Calculated properties

ErB₂C (Pmma, orthorhombic) by PET-OMat-S (machine-learned potential) (remark: without LO-TO splitting) -> maximum zone-center phonon frequency (no LO-TO splitting) 1362 cm⁻¹
InAsS₂ (R-3m, rhombohedral) by MACE-MPA-0 (machine-learned potential) (remark: without LO-TO splitting) -> maximum zone-center phonon frequency (no LO-TO splitting) 327 cm⁻¹
Ta2Ti2S6TeSe (Cm) by PET-OMAD-S (machine-learned potential) (remark: without LO-TO splitting) -> maximum zone-center phonon frequency (no LO-TO splitting) 370 cm⁻¹
MnNi₅ (P-62m, hexagonal) by PET-OMat-S (machine-learned potential) (remark: without LO-TO splitting) -> maximum zone-center phonon frequency (no LO-TO splitting) 287 cm⁻¹
MnPb3S2Te2 (R-3m) by PET-OMat-S (machine-learned potential) (remark: without LO-TO splitting) -> maximum zone-center phonon frequency (no LO-TO splitting) 225 cm⁻¹
ordered Ga₀.₂₅Al₀.₇₅P₀.₇₅Sb₀.₂₅ (R3m, rhombohedral) by GFN1-xTB (tight binding) (remark: without LO-TO splitting) -> maximum zone-center phonon frequency (no LO-TO splitting) 382 cm⁻¹
MnNbZn₆ (P4/mmm, tetragonal) by SevenNet-l3i5 (machine-learned potential) (remark: without LO-TO splitting) -> maximum zone-center phonon frequency (no LO-TO splitting) 229 cm⁻¹
LaCoBi2 (P4/nmm) by MACE-MPA-0 (machine-learned potential) (remark: without LO-TO splitting) -> maximum zone-center phonon frequency (no LO-TO splitting) 148 cm⁻¹
Al₂Se₅ (C2/m, monoclinic) by PET-MAD-S 1.6+D3(BJ) (machine-learned potential) (remark: without LO-TO splitting) -> maximum zone-center phonon frequency (no LO-TO splitting) 464 cm⁻¹
AuAgPdSn (Ama2, orthorhombic) by PET-OMAD-S (machine-learned potential) (remark: without LO-TO splitting) -> maximum zone-center phonon frequency (no LO-TO splitting) 164 cm⁻¹
SrAuZn₂Ga (I4mm, tetragonal) by PET-OMat-S (machine-learned potential) (remark: without LO-TO splitting) -> maximum zone-center phonon frequency (no LO-TO splitting) 172 cm⁻¹
Hf₂NbIn (Cmcm, orthorhombic) by PET-OMat-S (machine-learned potential) (remark: without LO-TO splitting) -> maximum zone-center phonon frequency (no LO-TO splitting) 178 cm⁻¹